Relaxed structures from a DFT study of Si on Hf's site near the interface of orthorhombic Hf0.5Zr0.5O2(100) on amorphous SiO2

They can include metastable forms and reference structures, such as a clean host or a free molecule. Learned potentials proposed many of the starting structures, and made any amorphous part.

A periodic cell (Hf49O348Si75Zr50, charge -2), relaxed in HSE06:
522
Lattice="11.3553 11.343 0 -11.2586 11.343 0 0 0 25.8547" pbc="T T T"
O -1.605 7.966 0.024
O -0.082 10.232 0.039
O -1.556 19.324 0.023
O 2.892 5.993 0.143
O -0.045 21.579 0.07
O -6.336 7.634 0.243
O 4.952 7.65 0.243
O -4.504 12.4 0.153
O 6.804 12.397 0.19
O 2.944 17.335 0.162
O 0.369 6.775 0.315
O -4.025 8.836 0.255
O 7.276 8.845 0.256
O -1.93 13.211 0.252
O 9.373 13.224 0.294
O 0.413 18.128 0.309
O -8.846 10.915 0.386
O 2.47 10.921 0.376
O -6.33 15.494 0.363
O 4.955 15.468 0.412
Zr -2.137 15.46 0.927
Zr -2.176 4.114 0.976
Hf 1.117 4.98 1
Zr -8.85 13.161 0.984
Zr 2.469 13.171 0.957
Hf 1.148 16.318 0.958
Hf -7.732 9.294 1.082
Hf 3.57 9.3 1.095
Zr 0.001 8.579 1.208
Zr 0.047 19.922 1.228
Zr 4.649 5.83 1.301
Zr -4.464 10.688 1.281
Zr 6.845 10.679 1.302
Hf -5.345 14.127 1.326
Zr 4.706 17.171 1.315
Hf -3.073 7.385 1.41
Hf -0.783 11.933 1.42
Hf 5.966 14.119 1.379
Hf -3.024 18.735 1.4
Hf 10.513 11.934 1.46
O -2.508 10.744 1.733
O 8.799 10.745 1.757
O 4.295 12.949 1.782
O -7.013 12.969 1.787
O -0.338 15.048 1.817
O -4.665 17.556 1.846
O -0.382 3.702 1.861
O -4.706 6.189 1.873
O 1.87 8.446 1.891
O 1.923 19.806 1.891
O -5.978 10.086 2.409
O 5.325 10.073 2.413
O 0.995 12.422 2.438
O -3.572 14.662 2.352
O 2.069 14.746 2.436
O 7.743 14.657 2.443
O 0.934 1.077 2.472
O 2.02 3.383 2.468
O -2.415 5.602 2.595
O 3.164 5.57 2.624
O -1.393 7.919 2.563
O -2.362 16.949 2.563
O -1.354 19.268 2.569
O -7.146 7.914 2.667
O 4.16 7.899 2.677
O -0.273 10.224 2.677
O -4.78 12.36 2.717
O 3.256 16.924 2.663
O -0.228 21.565 2.709
O 6.521 12.358 2.759
O 0.699 6.145 2.931
O 0.758 17.508 2.915
O -3.814 8.683 2.955
O 7.493 8.693 2.951
O 3.026 10.724 3.009
O -8.28 10.753 3.037
O -5.98 15.419 2.953
O 5.345 15.388 2.999
O -1.508 1.624 3.115
O -1.447 12.977 3.067
Zr 0.26 2.838 3.645
Zr 2.432 7.316 3.636
Zr 4.646 11.839 3.628
Zr -6.644 11.858 3.627
Zr 0.311 14.19 3.604
Zr -4.194 16.463 3.626
Zr 2.48 18.67 3.634
Zr -4.244 5.111 3.668
Zr -2.032 9.681 3.723
Zr 9.274 9.68 3.752
Hf 3.433 4.083 4.02
Hf -1 6.293 4.031
Hf -5.651 8.594 3.98
Hf 5.666 8.578 3.979
Hf -10.039 10.872 4.002
Hf 1.267 10.869 3.973
Hf -3.292 13.147 3.975
Hf 8.002 13.147 4.041
Hf 3.483 15.419 4.029
Hf -0.947 17.644 4.016
O -0.95 4.242 4.53
O -5.469 6.533 4.468
O 5.847 6.529 4.47
O 1.276 8.788 4.497
O -3.187 11.098 4.501
O 8.118 11.099 4.534
O -7.713 13.345 4.481
O 3.574 13.331 4.457
O -0.888 15.597 4.48
O 1.311 20.134 4.504
O -3.94 14.88 4.913
O 0.531 1.276 5.043
O 5.078 10.336 5.025
O -6.229 10.351 5.035
O 0.572 12.616 4.997
O 2.764 5.81 5.109
O -1.73 8.087 5.054
O 7.353 14.896 5.063
O 2.808 17.157 5.118
O -1.668 19.432 5.064
O 1.701 3.541 5.241
O -2.825 5.818 5.224
O -0.561 10.355 5.246
O 1.743 14.883 5.224
O -2.789 17.175 5.194
O -7.346 8.085 5.27
O 3.972 8.071 5.28
O -5.049 12.633 5.304
O -0.525 21.716 5.287
O 6.263 12.623 5.356
O 0.204 6.533 5.707
O -4.336 8.818 5.66
O 6.995 8.819 5.657
O -8.813 11.095 5.718
O 2.496 11.091 5.69
O -2.079 13.364 5.71
O -6.55 15.623 5.703
O 4.748 15.606 5.705
O 0.247 17.87 5.704
O 9.242 13.37 5.753
Zr -2.195 4.079 6.314
Zr 4.608 6.346 6.316
Zr 0.086 8.621 6.276
Zr -4.433 10.907 6.29
Zr 6.868 10.868 6.305
Zr -8.92 13.135 6.313
Zr 2.359 13.134 6.286
Zr -2.17 15.438 6.261
Zr 4.623 17.694 6.289
Zr 0.13 19.966 6.29
Hf -3.184 7.436 6.597
Hf 3.652 9.675 6.619
Hf -0.894 11.961 6.564
Hf 10.428 11.975 6.63
Hf -5.404 14.216 6.622
Hf -3.142 18.743 6.632
Hf 1.376 5.132 6.666
Hf -7.635 9.707 6.651
Hf 5.905 14.215 6.674
Hf 1.406 16.47 6.662
O -4.879 6.248 7.106
O 1.924 8.566 7.126
O -2.595 10.762 7.11
O 1.981 19.915 7.13
O -0.362 3.997 7.174
O 8.693 10.853 7.184
O -7.083 13.046 7.198
O 4.182 13.093 7.183
O -0.322 15.306 7.153
O -4.842 17.646 7.162
O -3.768 15.02 7.43
O 0.842 1.142 7.608
O -1.407 7.96 7.637
O 5.403 10.232 7.639
O 0.864 12.476 7.566
O 3.153 5.667 7.692
O -5.863 10.277 7.664
O 7.677 14.778 7.719
O 3.199 17.007 7.677
O -1.355 19.306 7.654
O -2.537 5.697 7.839
O -0.259 10.213 7.814
O -2.446 17.029 7.823
O -0.204 21.57 7.837
O 1.979 3.406 7.931
O -7.029 7.995 7.865
O 4.257 7.994 7.885
O 2.026 14.741 7.932
O -4.539 12.53 7.961
O 6.566 12.503 7.994
O 0.754 6.285 8.329
O -3.774 8.578 8.313
O 7.531 8.609 8.31
O -1.543 12.982 8.34
O 0.813 17.611 8.327
O -1.532 1.773 8.415
O -8.216 10.823 8.381
O 3.058 10.836 8.356
O 5.297 15.315 8.411
O -6.035 15.22 8.476
Zr -4.369 5.228 8.909
Zr 2.499 7.439 8.894
Zr 9.244 9.734 8.892
Zr -2.074 9.765 8.875
Zr 0.199 14.239 8.932
Zr 2.548 18.778 8.876
Zr 0.179 2.89 8.963
Zr 4.795 11.959 8.967
Zr -6.414 12.071 9.023
Zr -4.292 16.392 8.987
Hf 1.208 10.847 9.146
Si -3.137 13.04 9.112
Hf -1.098 6.434 9.178
Hf -10.052 10.84 9.161
Hf -1.062 17.731 9.197
Hf 5.727 8.645 9.297
Hf -5.589 8.722 9.281
Hf 3.468 15.376 9.349
Hf 3.408 4.036 9.377
Hf 7.983 13.27 9.361
O 5.69 6.543 9.691
O -5.601 6.617 9.674
O 1.216 8.792 9.654
O 1.292 20.133 9.661
O -1.003 4.374 9.818
O -0.932 15.64 9.85
O -3 11.436 9.863
O -7.835 13.299 9.913
O 8.328 11.288 9.976
O 3.601 13.309 9.971
O 0.608 1.22 10.123
O 0.664 12.588 10.088
O -1.702 8.183 10.216
O 5.193 10.439 10.224
O -6.137 10.469 10.225
O 2.799 17.176 10.238
O -1.644 19.499 10.235
O 2.689 5.855 10.261
O -2.898 6.002 10.395
O -0.607 10.412 10.355
O 7.351 15.06 10.409
O -2.805 17.312 10.354
O -0.529 21.718 10.367
O -7.409 8.207 10.544
O 1.557 3.559 10.633
O 3.893 8.188 10.562
O 6.255 12.785 10.643
O 1.686 14.892 10.611
O -5.333 12.806 10.733
O -4.245 15.377 10.837
O 7.055 8.948 10.919
O -4.282 8.994 10.906
O 0 6.581 11.005
O 4.718 15.651 11.043
O 0.098 17.921 10.984
O -2.137 2.234 11.134
O -9.02 10.88 11.142
O 2.286 10.87 11.105
O -6.803 15.614 11.144
Zr 0.108 8.702 11.432
Zr 4.507 17.753 11.431
Zr 0.173 20.007 11.437
Zr -2.269 4.307 11.485
Zr 4.453 6.38 11.459
Zr -9.076 12.929 11.514
Zr 2.227 12.912 11.503
Zr -2.32 15.49 11.528
Zr 6.756 10.939 11.683
Zr -4.631 11.067 11.665
Hf -1.308 11.779 11.728
Hf 10.047 11.772 11.652
Hf -3.088 7.616 11.82
O -2.131 13.564 11.773
Hf -3.011 18.853 11.822
Hf 1.221 5.296 11.858
Hf 1.272 16.617 11.856
O -4.922 6.412 12.14
Hf 5.959 14.394 12.109
O 6.358 6.452 12.168
Hf -5.415 14.415 12.193
O 1.784 8.283 12.299
Hf -7.953 9.505 12.296
Hf 3.347 9.495 12.314
O 1.861 19.607 12.299
O -0.464 4.015 12.521
O -2.866 10.919 12.483
O -0.345 15.397 12.502
O 0.269 1.501 12.617
O 8.459 11.168 12.588
O 0.389 12.832 12.609
O 3.063 17.182 12.821
O 2.97 5.876 12.863
O -1.418 8.216 12.876
O -1.359 19.503 12.89
O -0.318 21.673 12.937
O -2.534 5.843 12.977
O -0.345 10.374 12.967
O 3.529 12.401 12.957
O -7.745 12.467 12.96
O -2.548 17.109 12.986
O -6.186 10.448 13.066
O 5.147 10.431 13.068
O -6.69 7.768 13.17
O 4.598 7.806 13.185
O -5.109 12.607 13.235
O 6.146 12.633 13.151
O 7.507 15.182 13.219
O 1.862 3.322 13.299
O 1.955 14.664 13.262
Si 0.259 2.893 13.412
Si 0.332 14.241 13.374
O -4.024 8.307 13.529
O 7.294 8.37 13.48
O -3.931 15.15 13.463
Si -5.204 7.263 13.556
Si 6.102 7.333 13.565
O 4.6 14.799 13.583
O -6.756 14.847 13.699
O 0.749 5.91 13.766
Si -6.464 11.902 13.797
Si 4.836 11.887 13.768
O 0.862 17.253 13.772
Si -0.997 9.314 14.014
Si -0.931 20.616 14.012
Si -3.496 5.19 14.125
O -8.607 9.902 14.162
O 2.691 9.898 14.178
Si -3.508 16.53 14.194
Si 2.217 6.176 14.336
Si 2.339 17.508 14.309
Si 3.111 3.567 14.438
Si 3.217 14.892 14.368
O -4.827 6.044 14.6
O -4.778 17.501 14.648
O 0.273 8.777 14.843
O -0.205 14.056 14.84
O 0.352 20.096 14.83
O -0.306 2.695 14.866
O -2.135 9.62 15.127
O 9.203 9.594 15.135
O 2.784 4.939 15.218
O 2.486 7.49 15.212
Si 1.847 8.982 15.184
O 2.956 16.272 15.163
O 2.597 18.826 15.186
Si 1.926 20.307 15.164
O -6.555 12.038 15.428
O 4.792 12.032 15.4
O -2.624 5.019 15.476
O -8.442 13.747 15.534
O 2.911 13.739 15.473
O -2.601 16.417 15.534
O -10.894 11.667 15.99
O 0.379 11.666 15.976
Si -0.26 1.788 16.196
Si -0.201 13.154 16.166
Si -7.189 13.201 16.388
Si 4.141 13.193 16.354
O -1.804 7.378 16.46
O 5.109 14.499 16.536
O -1.717 18.733 16.532
Si -2.115 8.965 16.619
O 9.55 12.924 16.62
O -1.756 12.985 16.564
O -6.216 14.502 16.584
Si -2.032 20.318 16.643
Si -1.916 5.791 16.718
O 1.758 9.601 16.706
O 1.843 20.922 16.686
Si -1.858 17.146 16.766
O -0.523 5.037 17.062
Si 0.509 10.531 17.144
O -0.464 16.379 17.077
Si 0.612 21.863 17.146
O 0.521 2.658 17.311
O 0.591 14.005 17.291
O 7.538 14.42 17.338
O -3.54 9.155 17.425
O 7.8 9.182 17.443
O -0.889 9.714 17.39
O -3.775 14.405 17.384
O -0.8 21.074 17.396
Si -5.233 14.92 17.791
Si 6.076 14.927 17.752
O -7.608 12.757 17.9
O 3.714 12.754 17.865
Si -2.542 13.514 17.861
Si 8.742 13.52 17.876
Si -0.24 3.833 18.119
O -2.701 5.583 18.1
Si -0.172 15.166 18.118
O -5.168 16.496 18.187
O 6.123 16.502 18.152
O -2.622 16.919 18.16
O -10.423 11.338 18.513
O 0.778 11.377 18.505
O -1.583 3.115 18.712
O -3.087 12.237 18.668
O 8.131 12.298 18.72
O -1.508 14.434 18.712
Si -4.242 8.916 18.892
Si 7.087 8.928 18.903
Si -3.991 5.813 19.001
O 5.595 14.096 19.049
Si -3.928 17.158 19.034
O -5.715 14.087 19.09
O -5.852 9.059 19.191
O 5.474 9.072 19.195
O 0.651 4.336 19.34
O -4.013 7.383 19.296
O 7.308 7.391 19.299
Si 4.288 13.195 19.333
O 0.718 15.67 19.343
Si -7.028 13.191 19.364
O 1.3 6.887 19.691
O 1.333 18.237 19.691
O -3.527 9.95 19.907
O 7.801 9.961 19.923
O 0.616 9.37 20.007
Si 0.313 10.936 19.987
Si -2.798 11.382 19.998
Si 8.512 11.403 20.003
Si 0.381 22.287 19.979
O 10.085 11.237 20.095
O -6.585 11.866 20.148
O 4.744 11.881 20.129
O 0.619 20.711 20.058
O -1.241 11.166 20.218
O -3.854 5.062 20.417
Si 1.161 5.429 20.38
O -8.217 8.712 20.422
O 3.107 8.694 20.441
O -7.973 13.996 20.423
O 3.336 14.004 20.382
Si 1.221 16.773 20.374
O -3.809 16.423 20.46
Si 1.564 8.225 20.566
Si -6.614 8.789 20.619
Si 4.711 8.794 20.622
Si 1.601 19.571 20.57
O 2.621 5.079 20.935
O 2.694 16.437 20.909
O 1.064 11.751 21.141
O -10.267 11.757 21.164
O -3.312 12.243 21.236
O 5.13 15.678 21.241
O 8.069 12.208 21.305
O -6.193 15.702 21.26
O -6.102 7.446 21.365
O 5.236 7.457 21.369
Si 3.611 15.238 21.432
Si 3.554 3.895 21.463
O 0.181 5.532 21.667
O -6.244 9.934 21.706
O 5.072 9.95 21.7
Si -6.584 11.5 21.728
Si 4.741 11.518 21.711
Si -4.686 15.961 21.73
Si 6.637 15.951 21.7
O 0.255 16.863 21.675
O 1.025 7.961 22.074
O 1.112 19.29 22.09
O -4.044 14.596 22.28
O 7.297 14.596 22.255
O -8.003 11.746 22.397
O 3.323 11.778 22.376
Si -4.031 12.999 22.43
Si 7.304 13.004 22.445
O -5.523 12.399 22.547
O 5.807 12.41 22.529
Si -9.574 11.976 22.592
Si 1.749 11.979 22.571
O -4.789 5.766 22.831
Si 0.45 6.636 22.832
Si 0.518 17.97 22.838
Si -5.824 7.015 22.905
Si 5.483 7.029 22.915
O -4.753 17.113 22.866
O 3.384 14.999 23.021
O 3.337 3.659 23.053
O 1.381 2.108 23.183
O 1.426 13.451 23.158
O 4.101 6.696 23.655
O -0.9 6.754 23.7
O -10.081 10.899 23.7
O 1.256 10.895 23.678
O 4.163 18.006 23.666
O -0.839 18.121 23.688
O 1.634 6.249 23.837
O -5.12 8.21 23.761
O 6.184 8.227 23.768
O -3.169 12.71 23.77
O 8.133 12.746 23.81
O 1.691 17.574 23.855
Si 2.535 14.178 24.138
Si 2.489 2.833 24.168
Si 2.84 6.955 24.674
Si 2.903 18.283 24.681
O -7.96 13.065 24.99
O 3.348 13.071 24.963
O 2.68 8.478 25.177
O 2.754 19.81 25.172
Si -1.096 6.427 25.295
Si -5.41 8.664 25.269
Si 5.887 8.679 25.275
Si -10.159 11.079 25.29
Si 1.166 11.074 25.267
Si -3.312 13.231 25.27
Si 7.989 13.242 25.315
Si -1.049 17.79 25.279
O 1.867 3.563 25.529
O 1.912 14.913 25.492
O -0.557 16.151 25.52
O -0.605 4.793 25.561
O -6.078 10.089 25.648
O -3.792 14.737 25.596
O 5.222 10.103 25.658
O 7.502 14.741 25.67
O 0.592 1.199 25.804
O -2.646 5.881 25.838
O 0.652 12.54 25.773
O -2.6 17.24 25.812
